LAK ΔSCF on r2SCAN geometries run on amorphous In-Ga-Zn-O (In:Ga:Zn = 10:1:1), In atom (with a share of the trapped electrons; neighbours O at 2.15, 2.16 and 2.24 Å; nearest metal In at 2.85 Å; 2.09 Å from the defect) at an O vacancy holding one H (charge -1; as H on metal; the missing O was bonded to 3 In and 1 Zn; nearest metals In at 2.1 Å, In at 2.1 Å, Zn at 2.2 Å, In at 2.6 Å and Zn at 3.7 Å) (remark: not checked against measurements; a learned potential made the glass; it may ionize in a larger cell; metals trap two of the electrons, and in HSE06 such forms are almost never as stable as charge +1; without the cell's charged background, about 0.2 eV higher per unit of positive charge) finished: core-electron binding energy shift ΔCEBE of In 3d from the In mean in the defect-free film = -0.15 eV